formula, symmetry, system, functional, remark, result
gaseous ZrH2, -, name: zirconium dihydride, ωB97M-V//ωB97X-D3(BJ), -, ground-state spin multiplicity 3
amorphous carbon-doped silicon oxide (SiCOH) with a methyl/Si molar ratio of one third (represented by Si₃₀C₁₀O₅₅H₃₀), -, "one Cl2 molecule, at the saddle point of the hop through one cell's limiting aperture, centered 0.96 Å from the closest atom of the undeformed glass, nearest contact Cl–H 2.58 Å", r2SCAN+rVV10, the glass is a bond-switching model; a lower path may be missing, Bader charge of the molecule 0.00 e; bond length in the molecule 1.978 Å; largest displacement of an atom of the glass 3.42 Å; strain energy of the glass 0.59 eV
gaseous Ti(NMe2)2, -, name: bis(dimethylamido)titanium, ωB97M-V without VV10//ωB97X-D3(BJ), -, dipole moment 1.02 D
"S–I pair (neutral atoms, isolated)", -, "interaction energy as a fraction of the bare internuclear repulsion, lowest state identified", scalar-relativistic r2SCAN, not checked against measurements, screening function (0.6 Å apart) 0.0451; screening function (0.7 Å apart) 0.0317; screening function (0.8 Å apart) 0.0226; screening function (0.9 Å apart) 0.0167; screening function (1 Å apart) 0.0126; screening function (1.1 Å apart) 0.00947
the gas-phase reaction ScCl2Br → ScCl2 + Br, -, -, a collision-limit estimate on PBE0-D3(BJ), not checked against measurements, log10 of an upper bound on the high-pressure rate constant in s⁻¹ (200 °C) -30.6; log10 of an upper bound on the high-pressure rate constant in s⁻¹ (300 °C) -22.4; log10 of an upper bound on the high-pressure rate constant in s⁻¹ (400 °C) -16.6
Ga-Zn-O in the amorphous phase (Ga:Zn at. ratio 1:1), -, "O atom (bonded to 2 Ga and 1 Zn; 2.89 Å from the defect) at an O vacancy (charge 0; the missing O was bonded to 2 Ga and 1 Zn; nearest metals Zn at 1.6 Å, Ga at 1.6 Å, Ga at 2.7 Å, Zn at 3.7 Å and Ga at 3.7 Å)", r²SCAN, such values missed their lab check; a learned potential made the glass, quadrupole coupling C_Q of ¹⁷O 5.60 MHz; field-gradient asymmetry η 0.41
gaseous RuH(CO), -, name: carbonylhydridoruthenium, CCSD(T)//ωB97X-D3(BJ), not checked against measurements; a ground state's spin is unsure, adiabatic electron affinity 1.12 eV; anion vertical detachment energy 1.96 eV
beta-Si3N4, P63/m, "Hf on Si's site next to a vacancy of N, charge +1, on the N site with 3 Si at 1.73 Å, atom: Si with 3 N at 1.71 to 1.78 Å, 1.8 Å from the defect", r²SCAN, the vacancy's electrons may be shared out unevenly, Bader charge of Si (ground state) 2.30 e; change in the Bader charge of Si (from the perfect crystal) -0.78 e
a free-standing (100) film of 3 cation layers cut from body-centred tetragonal (P42/mnm) GaN, -, "indexed on a 5.5 × 5.5 × 3.2 Å cell, bare", r2SCAN+rVV10, the same calculation in HSE06 missed its lab check; the k-mesh can miss a band edge, "ionisation energy (from the bulk band edge, mean of both faces) 5.89 eV"
reaction TaF* → Ta* + F* on N-terminated ε-TaN(10-11), -, -, harmonic transition-state theory on RPBE//rev-vdW-DF2, -, "log10 of the forward rate constant in s⁻¹ (200 °C) -2.9; log10 of the forward rate constant in s⁻¹ (300 °C) -0.3; log10 of the forward rate constant in s⁻¹ (400 °C) 1.6; log10 of the backward rate constant in s⁻¹ (300 °C, per site at unit coverages) 6.5"
gas-phase dissociative electron attachment e⁻ + HfCpH3 → HfCpH2⁻ + H, -, -, r2SCAN-D4//ωB97X-D3(BJ), not checked against measurements; a ground state's spin is unsure, thermochemical threshold energy at 0 K 2.86 eV
4H-SiC, P63mc, "N on C's site next to interstitial N, 4H polytype, charge +1, spin 1/2, on the quasi-cubic site of C, about Cs symmetry, nucleus: C with 4 Si at 1.85 to 1.89 Å, 2.77 Å from the atom with the most spin, mean of 2 alike", HSE06, -, principal ¹³C hyperfine value (smallest in size) 13.3 MHz; principal ¹³C hyperfine value (middle in size) 13.4 MHz; principal ¹³C hyperfine value (largest in size) 21.4 MHz; core-polarization part of the isotropic ¹³C hyperfine coupling -2.13 MHz
amorphous Al2O3 with 7.2 OH per nm², -, "reaction [C5H7O2]* + Mo(NMe2)4 → NMe2* + [C5H7O2]Mo(NMe2)3* (Mo(NMe2)4 = tetrakis(dimethylamido)molybdenum) at a full inhibitor layer of acetylacetone (enol) (bound by Hacac + OH* → C5H7O2* + H2O; 3.6 per nm²), less one molecule per cell,, 1.11 nm² cell, gas at 10 Pa", transition-state theory on optB88-vdW//r2SCAN+rVV10, not checked against measurements; a higher saddle may lie on the way; an unconfirmed saddle; one patch of a glass that a learned potential made; the slab has a lower form; with estimated vibrations, log10 of the rate constant of the reaction from the adsorbed state in s⁻¹ (250 °C) -15.9
reaction SiF₃* → SiF₂* + F* on Ru/Si-terminated CsCl-type RuSi(110), -, -, harmonic transition-state theory on rev-vdW-DF2, this method missed its lab check on barriers, "log10 of the forward rate constant in s⁻¹ (200 °C) 3.4; log10 of the forward rate constant in s⁻¹ (300 °C) 5.0; log10 of the forward rate constant in s⁻¹ (400 °C) 6.2; log10 of the backward rate constant in s⁻¹ (300 °C, per site at unit coverages) 10.2"
m-ZrO₂, -, Fe atom occupying a Zr lattice site, HSE06, -, "distance from the Fe atom to its nearest neighbour, O (charge +2) 1.80 Å; displacement of the Fe atom from the lattice site (charge +2) 0.40 Å; distance from the Fe atom to its nearest neighbour, O (charge 0) 1.78 Å; displacement of the Fe atom from the lattice site (charge 0) 0.34 Å; distance from the Fe atom to its nearest neighbour, O (charge -1) 1.95 Å; displacement of the Fe atom from the lattice site (charge -1) 0.13 Å"
Al in place of one Rh atom in the top plane of the stepped Rh(211) surface, -, -, rev-vdW-DF2, this method missed its lab check on pure metals, "substitution energy (Al taken from solid Al, Rh returned to solid Rh) -2.30 eV; segregation energy (from the like site 4.5 Å deep, negative if this site is favored) -0.65 eV"
α-cristobalite SiO₂(101) surface with 4.9 NH₂/nm², -, "band of the scissor of NH2 bonded to Si (7 modes per cell) at the reacting site before the step N-H* + HfCl4 → N-HfCl3* + HCl, simulation cell of 1.6 nm²", r2SCAN+rVV10, not checked against measurements; one of several forms of this termination, "infrared intensity (per cell, field normal to the surface) 170 km/mol"
monoclinic HfO₂, #14, "P atom occupying a Hf lattice site, μ_tot(q = +1) = 0 μB, μ_tot(q = 0) = 1 μB, q = 0 in a metastable atomic configuration", DD-r2SCAN, one charge is never the lowest (negative U), mass-weighted displacement ΔQ between the charge states (+1/0) 3.53 amu^½ Å; largest displacement of an atom between the charge states (+1/0) 0.22 Å
In-Ga-O in the amorphous phase (In:Ga at. ratio 1:1), -, "O atom (bonded to 2 In and 1 Ga at 1.90 to 2.14 Å), melt-quench model no. 2, without defects", r²SCAN, such values missed their lab check; a learned potential made the glass, quadrupole coupling C_Q of ¹⁷O 6.07 MHz; field-gradient asymmetry η 0.22
β-Ga2O3, C2/m, "Be on Ga's site, on the 4i site with 4 O neighbours at a mean 1.85 Å", r2SCAN with HSE06 band edges + a polaron self-interaction correction, the host's gap may be too narrow; the carriers probably lie mostly on the host's atoms; this method missed its lab check, transition level above valence band (0/-1) 1.60 eV; transition level below conduction band (0/-1) 2.60 eV
W on Re(0001) in pseudomorphic registry, -, -, rev-vdW-DF2, the same calculation in r2SCAN+rVV10 missed its lab check on wetting; a layer relaxed to another structure in this method, energy per atom to bury the first monolayer under the substrate's top layer 0.20 eV
1T-HfS₂, #164, Ge atom occupying a S lattice site, HSE06, not converged with the cell's size, transition level above valence band (+4/0) 1.23 eV; transition level below conduction band (+4/0) 0.60 eV
InP, #216, "substitutional Al solute on the In site at a coherent (111) twin boundary, rotational twin, defect charge q = 0", r2SCAN (VASP), -, Bader charge of Al (on the site nearest the fault plane) 2.1 e; shortest Al-P distance (on the site nearest the fault plane) 2.405 Å; displacement of Al off its site (on the site nearest the fault plane) 0.00 Å; Bader charge of Al (far from the fault) 2.1 e; shortest Al-P distance (far from the fault) 2.404 Å; displacement of Al off its site (far from the fault) 0.00 Å
LuNiSi2, Cmcm, "r2SCAN structure, axes a < c < b", r²SCAN, -, ballistic conductance per area (across the (001) plane) 0.591 ×10¹⁵ S/m²; ballistic conductance per area (across the (100) plane) 0.547 ×10¹⁵ S/m²; ballistic conductance per area (across the (010) plane) 0.426 ×10¹⁵ S/m²; ballistic conductance per area (across the (110) plane) 0.547 ×10¹⁵ S/m²; ballistic conductance per area (across the (101) plane) 0.560 ×10¹⁵ S/m²; ballistic conductance per area (across the (011) plane) 0.588 ×10¹⁵ S/m²
dimerized Si(100)-(2×1) surface saturated with one H atom per dimer atom, -, "reaction Si-H* + RuCpEt(CO)2 → Si-Ru(C5H5)(CO)2* + C2H6 (RuCpEt(CO)2 = dicarbonyl(cyclopentadienyl)(ethyl)ruthenium), 1.18 nm² periodic slab, gas held at 10 Pa", transition-state theory on optB88-vdW//r2SCAN+rVV10, r2SCAN+rVV10 missed its lab check on sticking probabilities; a lower path may exist; with estimated vibrations, "log10 of the net rate per site in s⁻¹, ignoring competing reactions (150 °C) -16.7; log10 of the net rate per site in s⁻¹, ignoring competing reactions (250 °C) -13.5; log10 of the net rate per site in s⁻¹, ignoring competing reactions (350 °C) -11.4; log10 of the net rate per site in s⁻¹, ignoring competing reactions (450 °C) -9.8"
reaction SiC* → C* + Si* on Si-terminated tetragonal MoSi2(112), -, -, optB88-vdW//rev-vdW-DF2, not checked against measurements; the surface itself rearranges, reaction energy (each species adsorbed separately) 0.81 eV
gas-phase dissociative electron attachment e⁻ + In(CH2SiMe3)Cl2 → In(CH2SiMe3)Cl⁻ + Cl, -, -, B2GP-PLYP-D3(BJ)//ωB97X-D3(BJ), not checked against measurements, thermochemical threshold energy at 0 K 1.59 eV
wurtzite Ga0.75Sc0.25N with La on 4.17% of the cation sites, -, "stress-free, one quasi-random Ga34Sc12La2N48 cell, single domain", LDA, the same calculation in r2SCAN+rVV10 missed its lab check, "piezoelectric constant d33 11.8 pm/V; piezoelectric constant d31 -4.8 pm/V; piezoelectric constant d15 -4.9 pm/V; piezoelectric constant d33,f of a clamped film (along c) 7.12 pm/V"
interstitial Ag in amorphous As₂Se₃, -, "net charge +1, Fermi energy at midgap, cell average over ground-state sites", HSE06 on r2SCAN geometries, not checked against measurements; a learned potential made the glass; the guest binds to a flaw of the glass in some cells, solution energy (against a free Ag atom) -2.47 eV
RhAl, #221, "self-supporting film (orientation (110), thickness 2.32 nm), thickness 11 ML, temperature 300 K, current direction [001]", PBEsol + non-self-consistent spin-orbit coupling on rescaled r2SCAN geometries, not checked against measurements, ballistic conductance per width (Fermi level shifted by -0.2 eV) 14.2 G₀/nm; ballistic conductance per width (Fermi level shifted by -0.1 eV) 15.1 G₀/nm; ballistic conductance per width (Fermi level shifted by +0.1 eV) 15.8 G₀/nm; ballistic conductance per width (Fermi level shifted by +0.2 eV) 16.3 G₀/nm
normally bonded Si-Si pair close to the interface in SiO₂-on-Si(001) model 3, -, "1.6 Å into the Si from interface 1, total charge 0, reaction: Si-Si + H2O → Si-OH + H-Si", r²SCAN, one path at one site in one model; may include a change elsewhere in the stack; not checked against measurements, energy of the initial state relative to the neutral site alone and H2O in the gas -0.04 eV; energy of the transition state relative to the neutral site alone and H2O in the gas 2.89 eV; energy of the final state relative to the neutral site alone and H2O in the gas -0.33 eV
wurtzite Al₀.₆₇Sc₀.₃₃N(0001) thin-film capacitor with its top and bottom Pt(111) electrodes shorted together, -, "8 cation planes thick, ordered alloy with zigzag chains of the rarer cation, at -1% biaxial strain, fcc Pt strained to fit the film, abrupt single-domain model", TASK on r2SCAN+rVV10 geometries, the same calculation in HSE06 missed its lab check, electron barrier (interface that the polarization points away from) 2.50 eV; electron barrier (interface that the polarization points toward) 2.87 eV; hole barrier (interface that the polarization points away from) 1.62 eV; hole barrier (interface that the polarization points toward) 1.25 eV